Computed values

H interstitial in amorphous In-Ga-Zn-O (In:Ga:Zn = 3:1:2), 168-atom sample no. 1, Fermi level at the conduction band minimum, against ½H2; HISS (remark: a learned potential made the glass; not checked against measurements); formation energy at the most stable site in charge state +1 -0.94 eV; formation energy at the most stable site in charge state -1 (hydride only at charge -1) 0.41 eV; energy of formation at the most favourable site as a hydroxyl group with two neighbouring trapped electrons (charge -1) 0.41 eV
an O vacancy in amorphous InGaZnO4 of low density (5.53 g/cm³), 168-atom sample no. 4, Fermi level at the conduction band minimum, against ½O2; HSE06 (remark: a learned potential made the glass; not checked against measurements); formation energy at the most stable site in charge state 0 2.22 eV